HfZrO4 in Pc, W on Hf's site next to interstitial O, polar orthorhombic phase, Hf and Zr in alternate (001) planes, charge -1, spin 1/2, about C1 symmetry by HSE06 hybrid DFT => net spin on all the Hf atoms 0.01 electrons, net spin on all the O atoms 0.19 electrons, net spin on all the W atoms 0.77 electrons, net spin on all the Zr atoms 0.03 electrons